Calculated properties

- Tc6PdPt [P-6m2]: r2SCAN σ_abs/V for a small spherical nanoparticle in water at λ = 400–700 nm 5.4 μm²/μm³, σ_abs/V for a small spherical nanoparticle in water at λ = 700–1350 nm 2.6 μm²/μm³
- ScZr2Ga2 [P4/mbm]: r2SCAN σ_abs/V for a small spherical nanoparticle in water at λ = 400–700 nm 19 μm²/μm³, σ_abs/V for a small spherical nanoparticle in water at λ = 700–1350 nm 5.4 μm²/μm³
- Ag5 Au5 Sn2 [C2/m]: r2SCAN σ_abs/V for a small spherical nanoparticle in water at λ = 400–700 nm 20 μm²/μm³, σ_abs/V for a small spherical nanoparticle in water at λ = 700–1350 nm 2.6 μm²/μm³
- Ag4 Au1 Zn8 [Pmm2]: r2SCAN σ_abs/V for a small spherical nanoparticle in water at λ = 400–700 nm 10 μm²/μm³, σ_abs/V for a small spherical nanoparticle in water at λ = 700–1350 nm 2.8 μm²/μm³
- Ag2 Ca2 Ge1 [C2/c]: r2SCAN σ_abs/V for a small spherical nanoparticle in water at λ = 400–700 nm 21 μm²/μm³, σ_abs/V for a small spherical nanoparticle in water at λ = 700–1350 nm 4.2 μm²/μm³
- Li4 Pd3 Si1 [R32]: r2SCAN σ_abs/V for a small spherical nanoparticle in water at λ = 400–700 nm 24 μm²/μm³, σ_abs/V for a small spherical nanoparticle in water at λ = 700–1350 nm 6.7 μm²/μm³
- Hf3 N1 Pt1 [Cmcm]: r2SCAN σ_abs/V for a small spherical nanoparticle in water at λ = 400–700 nm 18 μm²/μm³, σ_abs/V for a small spherical nanoparticle in water at λ = 700–1350 nm 5.0 μm²/μm³
- In6 Pt1 Y1 [P4/mmm]: r2SCAN σ_abs/V for a small spherical nanoparticle in water at λ = 400–700 nm 10 μm²/μm³, σ_abs/V for a small spherical nanoparticle in water at λ = 700–1350 nm 4.1 μm²/μm³
- Ga1 S8 Zr4 [F4̄3m]: r2SCAN σ_abs/V for a small spherical nanoparticle in water at λ = 400–700 nm 6.6 μm²/μm³, σ_abs/V for a small spherical nanoparticle in water at λ = 700–1350 nm 21 μm²/μm³
- Au2GeP2 [C2/m]: r2SCAN σ_abs/V for a small spherical nanoparticle in water at λ = 400–700 nm 11 μm²/μm³, σ_abs/V for a small spherical nanoparticle in water at λ = 700–1350 nm 5.4 μm²/μm³
- Ba1 Ni8 P4 [I4/m]: r2SCAN σ_abs/V for a small spherical nanoparticle in water at λ = 400–700 nm 22 μm²/μm³, σ_abs/V for a small spherical nanoparticle in water at λ = 700–1350 nm 5.4 μm²/μm³
- La6SbAs2Se3 [C2/m]: r2SCAN+rVV10 σ_abs/V for a small spherical nanoparticle in water at λ = 400–700 nm 9.8 μm²/μm³, σ_abs/V for a small spherical nanoparticle in water at λ = 700–1350 nm 20 μm²/μm³
- SrRuAgP [P4/nmm]: r2SCAN σ_abs/V for a small spherical nanoparticle in water at λ = 400–700 nm 23 μm²/μm³, σ_abs/V for a small spherical nanoparticle in water at λ = 700–1350 nm 7.7 μm²/μm³
- Au1 Cu1 [Imma]: r2SCAN σ_abs/V for a small spherical nanoparticle in water at λ = 400–700 nm 30 μm²/μm³, σ_abs/V for a small spherical nanoparticle in water at λ = 700–1350 nm 1.5 μm²/μm³
- Au2 Sb1 Sc1 [P4/mmm]: r2SCAN σ_abs/V for a small spherical nanoparticle in water at λ = 400–700 nm 16 μm²/μm³, σ_abs/V for a small spherical nanoparticle in water at λ = 700–1350 nm 5.3 μm²/μm³
- La1 Pd2 Zn3 [P6/mmm]: r2SCAN σ_abs/V for a small spherical nanoparticle in water at λ = 400–700 nm 27 μm²/μm³, σ_abs/V for a small spherical nanoparticle in water at λ = 700–1350 nm 3.9 μm²/μm³